wurtzite gallium mononitride (P6₃mc), Be_Ga, charge 0, spin 1/2, about C3v symmetry, nucleus: Ga with 4 N at 1.95 to 1.97 Å, 5.13 Å from the atom with the most spin, mean of 3 alike; r²SCAN on HSE06 geometries (remark: the isotropic part lacks core polarization; in a test radical the isotropic part was over 25% off the all-electron value); isotropic hyperfine parameter a(⁶⁹Ga): -5.21 MHz; b(⁶⁹Ga) (axial hf term, A∥ = a + 2b): 1.72 MHz